DFT results

amorphous Ga-Zn-O with Ga:Zn = 5:1, Ga atom (neighbours O at 1.90, 1.95, 1.96, 2.00, 2.02 and 2.05 Å; nearest metal Ga at 2.78 Å; 4.7 Å from the defect) at an O vacancy holding one H (charge 0; as H on metal; the missing O was bonded to 3 Ga; nearest metals Ga at 1.6 Å, Ga at 1.8 Å, Ga at 2.3 Å, Ga at 3.4 Å and Ga at 3.5 Å)
functional: HSE06 on r2SCAN geometries
remark: a learned potential made the glass; this form is never the stable one in HSE06
s-projected atomic spin population (PAW sphere): 0.003 electrons
p-orbital spin population in the atom's PAW sphere: 0.003 electrons
d contribution to the atomic spin moment inside the PAW sphere: 0.001 electrons

amorphous In-Ga-O with In:Ga = 1:5, Ga atom (neighbours O at 1.90, 1.92, 1.94, 1.95 and 2.02 Å; H at 2.07 Å; nearest metal Ga at 2.90 Å; 2.07 Å from the defect) at interstitial H (charge 0; as H on metal; nearest metals Ga at 2.1 Å, Ga at 2.1 Å, Ga at 2.6 Å, Ga at 3.0 Å and Ga at 3.1 Å)
functional: LAK on r2SCAN geometries
remark: a learned potential made the glass; this form is never the stable one in HSE06
s-projected atomic spin population (PAW sphere): -0.007 electrons
p-orbital spin population in the atom's PAW sphere: -0.001 electrons
d contribution to the atomic spin moment inside the PAW sphere: 0.012 electrons

amorphous Ga-Zn-O with Ga:Zn = 1:1, Ga atom (neighbours O at 1.87, 1.89, 1.91, 1.96 and 2.14 Å; nearest metal Zn at 2.78 Å; 4.55 Å from the defect) at an O vacancy (charge +1; the missing O was bonded to 1 Ga and 3 Zn; nearest metals Ga at 1.9 Å, Zn at 2.5 Å, Zn at 2.6 Å, Zn at 2.7 Å and Ga at 3.6 Å)
functional: DFT-r2SCAN
remark: a learned potential made the glass; this form is never the stable one in HSE06
s-projected atomic spin population (PAW sphere): 0.004 electrons
p-orbital spin population in the atom's PAW sphere: 0.004 electrons
d contribution to the atomic spin moment inside the PAW sphere: 0.002 electrons

amorphous Ga-Zn-O with Ga:Zn = 1:5, Zn atom (neighbours O at 1.90, 1.94, 2.04 and 2.16 Å; nearest metal Zn at 3.15 Å; 5.84 Å from the defect) at an O vacancy holding one H (charge 0; as H on metal; the missing O was bonded to 5 Zn; nearest metals Zn at 2.0 Å, Zn at 2.2 Å, Zn at 2.2 Å, Zn at 2.4 Å and Zn at 2.4 Å)
functional: HSE06 on r2SCAN geometries
remark: a learned potential made the glass; it may ionize in a larger cell; this form is never the stable one in HSE06
s-projected atomic spin population (PAW sphere): 0.005 electrons
p-orbital spin population in the atom's PAW sphere: 0.002 electrons
d contribution to the atomic spin moment inside the PAW sphere: 0.001 electrons

amorphous In-Ga-O with In:Ga = 1:2, H atom (neighbours Ga at 1.61 Å (which has 4 O), In at 2.11 Å (3 O); nearest O at 2.44 and 2.56 Å) at an O vacancy holding one H (charge 0; as H on metal; the missing O was bonded to 1 In and 3 Ga; nearest metals Ga at 2.1 Å, In at 2.1 Å, Ga at 2.3 Å, Ga at 2.4 Å and Ga at 3.3 Å)
functional: HSE06 on r2SCAN geometries
remark: a learned potential made the glass; this form is never the stable one in HSE06
s-projected atomic spin population (PAW sphere): 0.016 electrons

amorphous In-Ga-Zn-O (In:Ga:Zn = 5:1:6), Zn atom (neighbours O at 1.90, 1.98 and 2.00 Å; nearest metal Zn at 2.80 Å; 1.89 Å from the defect) with the most spin in its sphere at an O vacancy holding one H (charge 0; as H on metal; the missing O was bonded to 1 In and 3 Zn; nearest metals Zn at 1.9 Å, Zn at 2.0 Å, In at 2.2 Å, Zn at 2.2 Å and Zn at 3.1 Å)
functional: DFT-r2SCAN
remark: a learned potential made the glass; it may ionize in a larger cell; this form is never the stable one in HSE06
s-projected atomic spin population (PAW sphere): 0.054 electrons
p-orbital spin population in the atom's PAW sphere: 0.042 electrons
d contribution to the atomic spin moment inside the PAW sphere: 0.006 electrons

Ga2O3 (amorphous), Ga atom (neighbours O at 1.86, 1.87, 1.91 and 1.92 Å; nearest metal Ga at 2.78 Å; 1.9 Å from the defect) at an O vacancy (charge +1; the missing O was bonded to 3 Ga; nearest metals Ga at 1.7 Å, Ga at 1.9 Å, Ga at 2.1 Å, Ga at 3.0 Å and Ga at 3.5 Å)
functional: LAK on r2SCAN geometries
remark: a learned potential made the glass; this form is never the stable one in HSE06
s-projected atomic spin population (PAW sphere): 0.015 electrons
p-orbital spin population in the atom's PAW sphere: 0.017 electrons
d contribution to the atomic spin moment inside the PAW sphere: 0.010 electrons

low-density a-InGaZnO4 model with ρ = 4.75 g·cm⁻³, Ga atom (neighbours O at 1.80, 1.83, 1.89 and 1.91 Å; nearest metal Zn at 3.04 Å; 2.96 Å from the defect) at interstitial H (charge 0; as H on metal; nearest metals In at 1.8 Å, Ga at 3.0 Å, Ga at 3.6 Å, Zn at 3.6 Å and Zn at 4.3 Å)
functional: DFT-r2SCAN
remark: a learned potential made the glass; the structure isn't a minimum in HSE06; this form is never the stable one in HSE06
s-projected atomic spin population (PAW sphere): -0.002 electrons
p-orbital spin population in the atom's PAW sphere: -0.002 electrons
d contribution to the atomic spin moment inside the PAW sphere: 0.001 electrons

amorphous In-Ga-Zn-O (In:Ga:Zn = 1:1:4), Ga atom (neighbours O at 1.83, 1.83 and 1.87 Å; nearest metal Zn at 2.88 Å; 1.66 Å from the defect) with the most spin in its sphere at an O vacancy (charge +1; the missing O was bonded to 1 Ga and 2 Zn; nearest metals Ga at 1.7 Å, Zn at 1.9 Å, Zn at 2.8 Å, Ga at 3.3 Å and Zn at 3.4 Å)
functional: LAK on r2SCAN geometries
remark: a learned potential made the glass; this form is never the stable one in HSE06
s-projected atomic spin population (PAW sphere): 0.067 electrons
p-orbital spin population in the atom's PAW sphere: 0.090 electrons
d contribution to the atomic spin moment inside the PAW sphere: 0.009 electrons

amorphous Ga-Zn-O with Ga:Zn = 1:2, Zn atom (neighbours O at 1.92, 1.97, 2.04 and 2.05 Å; nearest metal Zn at 2.87 Å; 4.65 Å from the defect) at an O vacancy (charge +1; the missing O was bonded to 2 Ga and 2 Zn; nearest metals Zn at 1.7 Å, Ga at 1.8 Å, Ga at 2.2 Å, Zn at 2.9 Å and Ga at 3.6 Å)
functional: HSE06 on r2SCAN geometries
remark: a learned potential made the glass; this form is never the stable one in HSE06
s-projected atomic spin population (PAW sphere): 0.003 electrons
p-orbital spin population in the atom's PAW sphere: 0.003 electrons
d contribution to the atomic spin moment inside the PAW sphere: 0.001 electrons

amorphous In-Ga-Zn oxide (In:Ga:Zn = 1:2:1), In atom (neighbours O at 2.12, 2.15, 2.17 and 2.27 Å; nearest metal Zn at 3.16 Å; 1.84 Å from the defect) with the most spin in its sphere at an O vacancy (charge +1; the missing O was bonded to 1 In and 2 Zn; nearest metals Zn at 1.8 Å, In at 1.8 Å, Zn at 1.9 Å, Ga at 3.5 Å and Ga at 3.7 Å)
functional: DFT-r2SCAN
remark: a learned potential made the glass; this form is never the stable one in HSE06
s-projected atomic spin population (PAW sphere): 0.134 electrons
p-orbital spin population in the atom's PAW sphere: 0.068 electrons
d contribution to the atomic spin moment inside the PAW sphere: 0.006 electrons

amorphous In-Ga-O with In:Ga = 1:1, Ga atom (neighbours O at 1.81, 1.83 and 1.83 Å; nearest metal Ga at 2.73 Å; 1.77 Å from the defect) at an O vacancy (charge +1; the missing O was bonded to 1 In and 2 Ga; nearest metals Ga at 1.7 Å, Ga at 1.8 Å, In at 2.5 Å, In at 3.5 Å and In at 3.8 Å)
functional: LAK on r2SCAN geometries
remark: a learned potential made the glass; this form is never the stable one in HSE06
s-projected atomic spin population (PAW sphere): 0.028 electrons
p-orbital spin population in the atom's PAW sphere: 0.065 electrons
d contribution to the atomic spin moment inside the PAW sphere: 0.017 electrons

amorphous In-Ga-Zn-O (In:Ga:Zn = 1:3:2), In atom (neighbours O at 2.09, 2.10, 2.12, 2.20 and 2.33 Å; nearest metal Zn at 2.90 Å; 4.74 Å from the defect) at an O vacancy (charge +1; the missing O was bonded to 2 Ga and 1 Zn; nearest metals Ga at 1.6 Å, Zn at 1.9 Å, Ga at 2.5 Å, Ga at 3.0 Å and In at 3.5 Å)
functional: HSE06 on r2SCAN geometries
remark: a learned potential made the glass; it may ionize in a larger cell; this form is never the stable one in HSE06
s-projected atomic spin population (PAW sphere): 0.012 electrons
p-orbital spin population in the atom's PAW sphere: 0.004 electrons
d contribution to the atomic spin moment inside the PAW sphere: 0.001 electrons

amorphous In-Ga-Zn oxide (In:Ga:Zn = 5:1:3), In atom (neighbours O at 2.05, 2.08, 2.11, 2.17 and 2.26 Å; nearest metal Zn at 3.23 Å; 4.68 Å from the defect) at an O vacancy (charge +1; the missing O was bonded to 1 In, 1 Ga and 1 Zn; nearest metals Ga at 1.6 Å, Zn at 1.7 Å, In at 2.3 Å, Zn at 3.4 Å and In at 3.5 Å)
functional: HSE06 on r2SCAN geometries
remark: a learned potential made the glass; it may ionize in a larger cell; this form is never the stable one in HSE06
s-projected atomic spin population (PAW sphere): 0.004 electrons
p-orbital spin population in the atom's PAW sphere: 0.004 electrons
d contribution to the atomic spin moment inside the PAW sphere: 0.001 electrons

amorphous In-Ga-Zn-O (In:Ga:Zn = 2:1:2), In atom (neighbours O at 2.08, 2.12, 2.16, 2.16 and 2.22 Å; nearest metal Zn at 3.03 Å; 3.17 Å from the defect) at interstitial H (charge 0; as H on metal; nearest metals Zn at 1.7 Å, In at 2.0 Å, Zn at 3.1 Å, In at 3.2 Å and Ga at 3.3 Å)
functional: LAK on r2SCAN geometries
remark: a learned potential made the glass; the structure isn't a minimum in HSE06; this form is never the stable one in HSE06
s-projected atomic spin population (PAW sphere): -0.003 electrons
p-orbital spin population in the atom's PAW sphere: -0.003 electrons
d contribution to the atomic spin moment inside the PAW sphere: 0.000 electrons

amorphous In-Zn oxide (In:Zn = 5:1), O atom (neighbours In at 2.10 Å (which has 5 O), In at 2.12 Å (5 O), In at 2.15 Å (6 O); 2.96 Å from the defect) at an O vacancy (charge +1; the missing O was bonded to 3 In; nearest metals In at 1.9 Å, In at 2.0 Å, In at 2.1 Å, In at 3.5 Å and In at 3.8 Å)
functional: DFT-r2SCAN
remark: a learned potential made the glass; it may ionize in a larger cell; this form is never the stable one in HSE06
s-projected atomic spin population (PAW sphere): 0.004 electrons
p-orbital spin population in the atom's PAW sphere: 0.042 electrons

amorphous In-Zn oxide (In:Zn = 1:2), O atom (neighbours Zn at 1.92 Å (which has 4 O), Zn at 1.99 Å (4 O), Zn at 2.11 Å (4 O), In at 2.12 Å (4 O); 2.94 Å from the defect) at an O vacancy (charge +1; the missing O was bonded to 1 In and 3 Zn; nearest metals In at 2.2 Å, Zn at 2.4 Å, Zn at 2.5 Å, Zn at 2.6 Å and Zn at 3.3 Å)
functional: LAK on r2SCAN geometries
remark: a learned potential made the glass; the structure isn't a minimum in HSE06; it may ionize in a larger cell; this form is never the stable one in HSE06
s-projected atomic spin population (PAW sphere): 0.007 electrons
p-orbital spin population in the atom's PAW sphere: 0.080 electrons

amorphous Ga-Zn oxide (Ga:Zn = 2:1), Zn atom (neighbours O at 1.89, 1.92, 2.13 and 2.14 Å; H at 1.93 Å; nearest metal Ga at 2.88 Å; 1.93 Å from the defect) at interstitial H (charge 0; as H on metal; nearest metals Zn at 1.8 Å, Zn at 1.9 Å, Zn at 2.8 Å, Zn at 3.1 Å and Ga at 3.3 Å)
functional: HSE06 on r2SCAN geometries
remark: a learned potential made the glass; this form is never the stable one in HSE06
s-projected atomic spin population (PAW sphere): -0.009 electrons
p-orbital spin population in the atom's PAW sphere: 0.000 electrons
d contribution to the atomic spin moment inside the PAW sphere: 0.029 electrons

amorphous In-Ga-Zn-O (In:Ga:Zn = 1:3:6), Ga atom (neighbours O at 1.79, 1.82, 1.86 and 1.89 Å; nearest metal Zn at 2.78 Å; 2.76 Å from the defect) at interstitial H (charge 0; as H on metal; nearest metals Zn at 1.8 Å, Ga at 2.8 Å, Zn at 2.9 Å, Zn at 3.0 Å and Zn at 3.2 Å)
functional: DFT-r2SCAN
remark: a learned potential made the glass; the structure isn't a minimum in HSE06; this form is never the stable one in HSE06
s-projected atomic spin population (PAW sphere): -0.001 electrons
p-orbital spin population in the atom's PAW sphere: -0.002 electrons
d contribution to the atomic spin moment inside the PAW sphere: -0.001 electrons

amorphous In-Zn-O with In:Zn = 1:3, O atom (neighbours Zn at 1.94 Å (which has 3 O), Zn at 2.07 Å (4 O), In at 2.12 Å (5 O), In at 2.22 Å (6 O); 2.93 Å from the defect) at an O vacancy (charge +1; the missing O was bonded to 1 In and 3 Zn; nearest metals Zn at 1.8 Å, Zn at 2.0 Å, Zn at 2.4 Å, In at 2.6 Å and Zn at 3.1 Å)
functional: LAK on r2SCAN geometries
remark: a learned potential made the glass; it may ionize in a larger cell; this form is never the stable one in HSE06
s-projected atomic spin population (PAW sphere): 0.005 electrons
p-orbital spin population in the atom's PAW sphere: 0.036 electrons

amorphous In-Ga-Zn-O (In:Ga:Zn = 4:1:1), O atom (neighbours In at 2.12 Å (which has 5 O), In at 2.17 Å (6 O), In at 2.23 Å (5 O), In at 2.24 Å (6 O); 2.74 Å from the defect) at an O vacancy (charge +1; the missing O was bonded to 4 In; nearest metals In at 2.2 Å, In at 2.2 Å, In at 2.3 Å, In at 2.7 Å and In at 3.8 Å)
functional: DFT-r2SCAN
remark: a learned potential made the glass; it may ionize in a larger cell; this form is never the stable one in HSE06
s-projected atomic spin population (PAW sphere): 0.009 electrons
p-orbital spin population in the atom's PAW sphere: 0.046 electrons

amorphous In-Ga-Zn oxide (In:Ga:Zn = 2:3:1), In atom (neighbours O at 2.12, 2.14, 2.23 and 2.36 Å; H at 2.03 Å; nearest metal Ga at 2.90 Å; 1.84 Å from the defect) at an O vacancy holding one H (charge 0; as H on metal; the missing O was bonded to 1 In and 2 Ga; nearest metals In at 1.8 Å, Ga at 1.9 Å, Ga at 2.4 Å, Zn at 2.8 Å and In at 3.0 Å)
functional: HSE06 on r2SCAN geometries
remark: a learned potential made the glass; this form is never the stable one in HSE06
s-projected atomic spin population (PAW sphere): 0.040 electrons
p-orbital spin population in the atom's PAW sphere: 0.028 electrons
d contribution to the atomic spin moment inside the PAW sphere: 0.011 electrons

amorphous In-Ga-Zn-O (In:Ga:Zn = 10:1:1), In atom (neighbours O at 2.08, 2.09, 2.14, 2.26 and 2.28 Å; nearest metal In at 3.20 Å; 2.19 Å from the defect) at an O vacancy (charge +1; the missing O was bonded to 4 In; nearest metals In at 2.2 Å, In at 2.2 Å, In at 2.3 Å, In at 2.3 Å and In at 3.4 Å)
functional: HSE06 on r2SCAN geometries
remark: a learned potential made the glass; it may ionize in a larger cell; this form is never the stable one in HSE06
s-projected atomic spin population (PAW sphere): 0.016 electrons
p-orbital spin population in the atom's PAW sphere: 0.014 electrons
d contribution to the atomic spin moment inside the PAW sphere: 0.005 electrons

amorphous In-Zn oxide (In:Zn = 1:1), In atom (neighbours O at 2.07, 2.11, 2.16, 2.16 and 2.25 Å; nearest metal Zn at 2.91 Å; 5.29 Å from the defect) at an O vacancy (charge +1; the missing O was bonded to 2 In and 3 Zn; nearest metals Zn at 1.9 Å, In at 2.2 Å, Zn at 2.4 Å, Zn at 2.6 Å and In at 2.6 Å)
functional: DFT-r2SCAN
remark: a learned potential made the glass; it may ionize in a larger cell; this form is never the stable one in HSE06
s-projected atomic spin population (PAW sphere): 0.003 electrons
p-orbital spin population in the atom's PAW sphere: 0.002 electrons
d contribution to the atomic spin moment inside the PAW sphere: 0.001 electrons